Computed values

* GaN(0001) after 1.9 HCl per nm² adsorb on a surface having three Ga–NH2 and one Ga–NH3 per four top-layer Ga atoms, simulation cell with a 1.05 nm² cross-section parallel to the surface: r2SCAN+rVV10 (remark: a rebuilt layer, which a real surface needn't reach; from a provisional projection; the polar slab has an unscreened field) mean H-N ICOHP (added H bonded to 1 N) -9.40 eV, mean H-N bond order ICOBI (added H bonded to 1 N) 0.84